First-principles data

ωB97M-V/C-PCM//B3LYP-D4 run on the aqueous oxidation of the Ge-Si bond of GeH(SiH3)(OH)-SiH3 (a cluster model of SiGe) by H2O2, 3 further explicit waters, etchant at 1 mol/L, multistep oxidation (remark: this method missed its lab check; ωB97M-V's barriers for Ge and SiGe are far above those from measured etch rates) finished: ΔG‡ at 25 °C (maximum rise in G from the reactants or any prior minimum) = 84.7 kJ/mol, base-10 logarithm of the per-bond Eyring rate in s⁻¹ at 25 °C and an etchant concentration of 1 mol L⁻¹ = -2.0
transition-state theory on r2SCAN+rVV10 run on clean (110) facet of W, reaction [I]* + HfCl4 → Cl* + [I]HfCl3 at a full inhibitor layer of iodoethane (bound by EtI → C2H4* + I* + ½ H2; 2.7 per nm²), A = 1.48 nm², P = 10 Pa (remark: not checked against measurements; no saddle was found; the products lie above the transition state; with estimated vibrations) finished: log10(net TOF / s⁻¹) at 150 °C, without competing reactions = -6.0, log10(net TOF / s⁻¹) at 250 °C, without competing reactions = -4.0, log10(net TOF / s⁻¹) at 350 °C, without competing reactions = -2.6
r2SCAN run on CSi in P6_3mc, No. 186, 4H phase, isotropic in-plane tensile strain in (10-10), relaxed along the plane normal finished: minimum phonon frequency over q-points commensurate with a small supercell at a biaxial strain of 10% (excluding acoustic modes at Γ, imaginary given as negative) = 5.53 THz, minimum phonon frequency over q-points commensurate with a small supercell at a biaxial strain of 14% (excluding acoustic modes at Γ, imaginary given as negative) = 5.24 THz
LAK ΔSCF on r2SCAN geometries run on amorphous In-Ga-Zn oxide (In:Ga:Zn = 2:1:2), O atom (neighbours Zn at 1.90 Å (which has 4 O), In at 2.13 Å (6 O), In at 2.15 Å (5 O); 3.86 Å from the defect) at an O vacancy holding one H (charge -1; as H on metal; the missing O was bonded to 3 In and 1 Ga; nearest metals Ga at 1.6 Å, In at 2.2 Å, In at 2.4 Å, In at 2.5 Å and Ga at 3.4 Å) (remark: not checked against measurements; a learned potential made the glass; it may ionize in a larger cell; metals trap two of the electrons, and in HSE06 such forms are almost never as stable as charge +1; includes a lasting rearrangement of the glass; without the cell's charged background, about 0.2 eV higher per unit of positive charge) finished: core-electron binding energy shift ΔCEBE of O 1s from the O mean in the defect-free film = -0.69 eV